DFT results

We ran r2SCAN+rVV10 on rev-vdW-DF2 geometries on an ordered monolayer of the phosphonic acid C7H9O3P (R-PO(OH)2 → RPO3H* + H*, R = benzyl, H* on a surface anion) on bare wurtzite ZnO(10-10) (3.98 molecules per nm², 2 per cell) (remark: this kind of calculation missed its lab check; such changes were mostly too negative; protons moved, so the layer isn't quite the equation's product) and found that its change in work function on coating (the step in the vacuum level, with no band bending) is 0.08 eV.
We ran GGA-PBEsol on sulfur atoms randomly occupying aluminum lattice sites in ruthenium aluminide (RuAl) (space group Pm-3m) (2.8 per 100 lattice sites, or 6% of the Al sites) and found that its root-mean-square displacement of the atoms from their lattice sites is 0.08 Å and its largest principal strain against the perfect crystal at equal volume (in any cell, uncertain by up to 2 points) is 0.2 %.
We ran r²SCAN on an As_2O≡Ga• centre near the interface of Al<sub>2</sub>O<sub>3</sub> on Ga-terminated GaAs(001) (0.7 Å into the GaAs from interface 1, the upper cation-terminated (001) face of GaAs against Al2O3) (remark: one site in one model; a metastable level in HSE06; the same calculation in HSE06 failed its lab check on Si and SiC) and found that its transition level above valence band of GaAs (+1/0) is 0.78 eV.
We ran harmonic transition-state theory on rev-vdW-DF2 on CHCHC* → CHC* + CH* over the Si-terminated (011) facet of IrSi (b < a < c) (remark: this method missed its lab check on barriers; the barrier may be far too high, as the path may not begin at the reactant's lowest pose) and found that its log10 of the forward rate constant in s⁻¹ (200 °C) is -5.3, its log10 of the forward rate constant in s⁻¹ (300 °C) is -2.1, its log10 of the forward rate constant in s⁻¹ (400 °C) is 0.1 and its log10 of the backward rate constant in s⁻¹ (300 °C, per site at unit coverages) is 8.0.
We ran RPBE on r2SCAN geometries on one impact of a neutral 15 eV He atom on clean (100) surface of tungsten (incident along the normal, on a line that passes 1.18 Å from W at the top and 1.37 Å from W 1.5 Å below the top, slab at 0 K, at the moment of the greatest force on the projectile) (remark: not checked against measurements; one trajectory, not a mean) and found that its potential energy (relative to the slab at rest and the projectile far away) is 11.39 eV.
When Ga adatom on a free-standing 1H-WSe<sub>2</sub> monolayer containing a single top-layer Se vacancy is calculated with RPBE on r2SCAN+rVV10 geometries (remark: the same calculation in r2SCAN+rVV10 missed its lab check), the binding energy (at its deepest site, against the free atom, positive if bound) is 1.27 eV, the energy relative to the free atom (at the transition state for passing through) is 2.73 eV, the energy relative to an adatom on the pristine sheet (at its deepest site) is -1.08 eV and the energy relative to an adatom on the pristine sheet (at the transition state for passing through) is 2.92 eV.
We ran HSE06 on r2SCAN geometries on a Zn atom (neighbours O at 1.92, 2.00 and 2.07 Å; nearest metal Ga at 2.89 Å; 1.8 Å from the defect) with the most spin in its sphere at an O vacancy (charge +1; the missing O was bonded to 1 In, 1 Ga and 2 Zn; nearest metals Zn at 1.8 Å, Zn at 1.9 Å, Ga at 2.3 Å, In at 2.5 Å and Zn at 2.8 Å) in a-InGaZnO (In:Ga:Zn = 1:3:6) (remark: a learned potential made the glass; this form is never the stable one in HSE06) and found that its net s spin on the atom (in its PAW sphere) is 0.067 electrons, its net p spin on the atom (in its PAW sphere) is 0.052 electrons and its net d spin on the atom (in its PAW sphere) is 0.001 electrons.
When cyclo[CCHCHCHCH] adsorbed on Rh(111) precovered with 4.0 CO per nm² (1.01 nm² cell) is calculated with rev-vdW-DF2 (remark: this method missed its lab check on clean surfaces), the formation energy (against CH4(g) and H2(g)) is 4.64 eV and the change in adsorption energy from the clean surface (positive if weaker) is -0.16 eV.
When the NiI⁻ + O dissociation channel of electron attachment to an isolated NiOI molecule is calculated with B2GP-PLYP-D3(BJ)//ωB97X-D3(BJ) (remark: not checked against measurements; a ground state's spin is unsure; an electronic state is unsure), the thermochemical threshold energy at 0 K is 1.84 eV.
We ran B2GP-PLYP-D3(BJ)//ωB97X-D3(BJ) on the gas-phase dissociative ionization e⁻ + Si(NMe2)2(OEt) → Si(NMe2)(OEt)⁺ + NMe2 + 2 e⁻ (remark: not checked against measurements) and found that its thermochemical threshold energy at 0 K is 9.73 eV.
When O at the coherently matched interface of an h-BN bilayer with Cu(111) (one solute atom per 0.66 nm², matched at 1:1 surface cells, rotated by 0°, BN strained by 0.7% and 0.7%) is calculated with r2SCAN+rVV10 (remark: not checked against measurements; an idealized interface, with no sites tried inside the BN; includes a transfer of charge that parted faces wouldn't have), the free-surface segregation energy from an interstitial site in bulk Cu (negative if bound) (solute on the BN fracture surface) is 1.17 eV.
We ran r²SCAN on an In atom (bonded to 6 O; 3.75 Å from the defect) at interstitial H (charge +1; as a hydroxyl; nearest metals Ga at 2.4 Å, Zn at 2.8 Å, In at 2.8 Å, In at 3.4 Å and In at 3.5 Å) in a-InGaZnO (In:Ga:Zn = 2:3:1) (remark: such values missed their lab check, which had only other elements; a learned potential made the glass) and found that its quadrupole coupling C_Q of ¹¹⁵In is -308 MHz and its field-gradient asymmetry η is 0.20.